Simulation summary

ZrTa2C3 (zirconium tantalum carbide) in #71, (001) surface plane, 4.8 Å thick by SevenNet-l3i5 (machine-learned potential) → surface energy 3.27 J/m2
pyrite-type PtSb2 in Pa-3, (001) surface, 6.5 Å film by PBE → ionization potential 4.58 eV